Computed values

| compound | symmetry | case | method | result |
|---|---|---|---|---|
| CsLiMg3(BF4)8 | P-3 | - | DFT (r2SCAN) | density 2.13 g/cm^3; E_hull (compound itself excluded from the hull) 2 meV per atom; cohesive energy 5.16 eV per atom |
| Ni₂₅Bi₁₅S₁₆ | Pm | - | r²SCAN+rVV10 | density 8.45 g/cm^3; cohesive energy 4.06 eV per atom; density of states at the Fermi energy 0.34 per eV per atom |
| Co₃Ni₄Ga₅ | P3m1 | - | DFT (r2SCAN) | magnetic moment 0.00 μB per atom |
| ordered HgSe₀.₂₅S₀.₇₅ | P4̄3m | - | the study of doping limits (r²SCAN, against HSE06's band edges) | Fermi-level limit for hole doping, measured upward from the top of the valence band 0.09 eV; n-type pinning energy below the CBM -1.14 eV |
| ordered CuSe₀.₅S₀.₅ | Pna2₁ | (100) surface plane | DFT (r2SCAN) | E_surf 0.45 J/m2 |
| CsRu₈Si₆As₂ | P4/mmm | - | DFT (r2SCAN) | compression modulus 103 GPa |
| Ca₇Nb₂O₁₂ | P2/c | (100) surface plane | DFT (r2SCAN) | ionisation energy 4.88 eV |
| Zr₃TlP₂S₂ | R3̄m | (0001) surface plane | DFT (r2SCAN) | E_surf 0.20 J/m2 |
| ordered Hg₀.₂Cd₀.₈Se | P3m1 | - | r²SCAN+rVV10 | ΔH_f -0.62 eV per atom |
| CaY4O4TeF4 | P4/mmm | - | DFT (r2SCAN) | G 51 GPa; elastic modulus (E) 131 GPa |
| RbPSeS₂ | Immm | - | r²SCAN+rVV10 | compression modulus 15 GPa |
| Li₂₃N₈H | P3m1 | (101̄0) surface plane | DFT (r2SCAN) | E_surf 0.63 J/m2 |
| CuAu5In | P21/m | (20-1) surface | DFT (r2SCAN) | E_surf 0.82 J/m2 |
| SmRhIn | P6̄2m | - | DFT (r2SCAN) | compression modulus 103 GPa |
| Ta₂WAu | P4₂/mmc | - | DFT (r2SCAN) | density 18.06 g/cm^3; E_hull (compound itself excluded from the hull) 240 meV per atom; cohesive energy 6.74 eV per atom; density of states at the Fermi energy 0.96 per eV per atom |
| LaAgTi₂O₆ | R32 | - | DFT (r2SCAN) | ΔH_f -2.98 eV per atom |